[optB88-vdW//rev-vdW-DF2] atomic fluorine overlayer on the Si/Ti-terminated (131) surface of C54-phase TiSi₂ (a < b < c setting), cell cross-section 1.11 nm^2 (remark: not checked against measurements): integral formation energy per adsorbate at 0.9 nm⁻², referred to gaseous F₂ = -4.78 eV, integral formation energy per adsorbate at 3.6 nm⁻², referred to gaseous F₂ = -4.49 eV, integral formation energy per adsorbate at 5.4 nm⁻², referred to gaseous F₂ = -4.27 eV, integral formation energy per adsorbate at 7.2 nm⁻², referred to gaseous F₂ = -4.15 eV, integral formation energy per adsorbate at 9.0 nm⁻², referred to gaseous F₂ = -4.10 eV, integral formation energy per adsorbate at 10.9 nm⁻², referred to gaseous F₂ = -4.04 eV
[rev-vdW-DF2] an adlayer of atomic O on Si-terminated NbSi2(10-12), 1.53 nm² cell (remark: not checked against measurements; the surface itself rearranges): integral formation energy per adsorbate at 2.0 nm⁻², referred to gaseous O₂ = -3.85 eV, integral formation energy per adsorbate at 5.9 nm⁻², referred to gaseous O₂ = -3.80 eV, integral formation energy per adsorbate at 7.8 nm⁻², referred to gaseous O₂ = -3.77 eV, integral formation energy per adsorbate at 11.7 nm⁻², referred to gaseous O₂ = -3.76 eV, integral formation energy per adsorbate at 13.7 nm⁻², referred to gaseous O₂ = -3.75 eV, integral formation energy per adsorbate at 15.6 nm⁻², referred to gaseous O₂ = -3.72 eV
[rev-vdW-DF2] an adlayer of NH on Si-terminated TaSi2(10-12), 1.53 nm² cell (remark: not checked against measurements; the surface itself rearranges; lies above a mixture of thinner and denser layers in rev-vdW-DF2): integral formation energy per adsorbate at 7.9 nm⁻², NH₃(g)/H₂(g) references = -0.68 eV
[r2SCAN+rVV10//rev-vdW-DF2] adsorbed C₂H₅ on the (110) surface of tungsten, cell cross-section 1.14 nm^2 (remark: a forced packing, past saturation): integral formation energy per adsorbate at 9.7 nm⁻², CH₄(g)/H₂(g) references = 1.60 eV, integral formation energy per adsorbate at 10.5 nm⁻², CH₄(g)/H₂(g) references = 1.90 eV
[optB88-vdW//rev-vdW-DF2] adsorbed SiH on the (111) surface of copper, cell cross-section 0.9 nm^2 (remark: at best metastable in rev-vdW-DF2): integral formation energy per adsorbate at 14.4 nm⁻², SiH₄(g)/H₂(g) references = 0.01 eV
[optB88-vdW//rev-vdW-DF2] Si(ads) on Mo₃Si(110) with Si termination, cell cross-section 1.35 nm^2 (remark: not checked against measurements): integral formation energy per adsorbate at 0.7 nm⁻², SiH₄(g)/H₂(g) references = -0.39 eV, integral formation energy per adsorbate at 3.0 nm⁻², SiH₄(g)/H₂(g) references = -0.37 eV, integral formation energy per adsorbate at 5.9 nm⁻², SiH₄(g)/H₂(g) references = -0.33 eV, integral formation energy per adsorbate at 8.9 nm⁻², SiH₄(g)/H₂(g) references = -0.22 eV, integral formation energy per adsorbate at 11.8 nm⁻², SiH₄(g)/H₂(g) references = -0.14 eV, integral formation energy per adsorbate at 14.8 nm⁻², SiH₄(g)/H₂(g) references = -0.07 eV
[RPBE//rev-vdW-DF2] CH₃C/CoSi₂(110), Co/Si-terminated surface, cell cross-section 1.21 nm^2 (remark: not checked against measurements; the surface itself rearranges; lies above a mixture of thinner and denser layers in rev-vdW-DF2): integral formation energy per adsorbate at 9.1 nm⁻², CH₄(g)/H₂(g) references = 2.94 eV
[optB88-vdW//rev-vdW-DF2] layer of adsorbed O atoms on Mo/Si-terminated tetragonal MoSi₂(110), cell cross-section 1.25 nm^2 (remark: not checked against measurements; lies above a mixture of thinner and denser layers in rev-vdW-DF2): integral formation energy per adsorbate at 8.0 nm⁻², referred to gaseous O₂ = -3.30 eV
[optB88-vdW//rev-vdW-DF2] Cl adlayer on the Al-terminated Al₃Ta(110) surface, cell cross-section 1.4 nm^2 (remark: not checked against measurements; the surface itself rearranges): integral formation energy per adsorbate at 7.2 nm⁻², referred to gaseous Cl₂ = -2.34 eV, integral formation energy per adsorbate at 8.6 nm⁻², referred to gaseous Cl₂ = -2.30 eV, integral formation energy per adsorbate at 10.0 nm⁻², referred to gaseous Cl₂ = -2.21 eV
[r2SCAN+rVV10//rev-vdW-DF2] CH₃O-covered Si-terminated TiSi(210) surface (cell axes b < c < a), cell cross-section 0.97 nm^2 (remark: not checked against measurements): Ē_f per adsorbate (θ = 9.2 nm⁻², zero of energy: CH₄(g), H₂O(g), H₂(g)) = 0.33 eV, Ē_f per adsorbate (θ = 10.3 nm⁻², zero of energy: CH₄(g), H₂O(g), H₂(g)) = 0.48 eV
[r2SCAN+rVV10//rev-vdW-DF2] adlayer of CH₃O on Al-terminated γ-TiAl(110), cell cross-section 1.37 nm^2 (remark: not checked against measurements; the slab's lower magnetic state isn't used): Ē_f per adsorbate (θ = 0.7 nm⁻², zero of energy: CH₄(g), H₂O(g), H₂(g)) = -0.15 eV, Ē_f per adsorbate (θ = 2.9 nm⁻², zero of energy: CH₄(g), H₂O(g), H₂(g)) = -0.27 eV, Ē_f per adsorbate (θ = 4.4 nm⁻², zero of energy: CH₄(g), H₂O(g), H₂(g)) = -0.25 eV, Ē_f per adsorbate (θ = 8.8 nm⁻², zero of energy: CH₄(g), H₂O(g), H₂(g)) = -0.09 eV
[optB88-vdW//rev-vdW-DF2] an adlayer of CHC on Sc/Si-terminated ScSi(010) (axes c < a < b), 1.16 nm² cell (remark: not checked against measurements): integral formation energy per adsorbate at 6.9 nm⁻², CH₄(g)/H₂(g) references = 3.25 eV
[optB88-vdW//rev-vdW-DF2] an adlayer of atomic Al on Ni(111), 0.85 nm² cell (remark: not checked against measurements; lies above a mixture of thinner and denser layers in rev-vdW-DF2): mean formation energy per adsorbate at 4.7 per nm², against Al(s) = -0.83 eV, mean formation energy per adsorbate at 7.1 per nm², against Al(s) = -0.87 eV
[rev-vdW-DF2] an adlayer of Cp on Al/Ir-terminated IrAl(110), 1.79 nm² cell (remark: not checked against measurements; a forced packing, past saturation): integral formation energy per adsorbate at 4.5 nm⁻², CH₄(g)/H₂(g) references = 5.51 eV
[r2SCAN+rVV10//rev-vdW-DF2] an adlayer of SiF on Ni-terminated δ-Ni2Si(100) (axes b < a < c), 1.05 nm² cell (remark: not checked against measurements): Ē_f per adsorbate (θ = 1.0 nm⁻², zero of energy: HF(g), SiH₄(g), H₂(g)) = -1.96 eV, Ē_f per adsorbate (θ = 3.8 nm⁻², zero of energy: HF(g), SiH₄(g), H₂(g)) = -2.28 eV, Ē_f per adsorbate (θ = 5.7 nm⁻², zero of energy: HF(g), SiH₄(g), H₂(g)) = -2.25 eV, Ē_f per adsorbate (θ = 7.6 nm⁻², zero of energy: HF(g), SiH₄(g), H₂(g)) = -2.29 eV, Ē_f per adsorbate (θ = 9.6 nm⁻², zero of energy: HF(g), SiH₄(g), H₂(g)) = -2.14 eV, Ē_f per adsorbate (θ = 11.5 nm⁻², zero of energy: HF(g), SiH₄(g), H₂(g)) = -1.95 eV
[RPBE//rev-vdW-DF2] adsorbed CHC on the (111) surface of iridium, cell cross-section 1.03 nm^2: integral formation energy per adsorbate at 1.0 nm⁻², CH₄(g)/H₂(g) references = 3.21 eV, integral formation energy per adsorbate at 1.9 nm⁻², CH₄(g)/H₂(g) references = 3.30 eV, integral formation energy per adsorbate at 2.9 nm⁻², CH₄(g)/H₂(g) references = 3.36 eV, integral formation energy per adsorbate at 3.9 nm⁻², CH₄(g)/H₂(g) references = 3.41 eV